formula; space group; system; functional; remark; substitution energy [eV]
CrNi₅; P6̄2m; point defect Pd_Ni (next to 3 Cr and 9 Ni), sublattice concentration 1/30; r2SCAN+rVV10; doubtful: it includes the strain energy of another functional's geometry; 0.21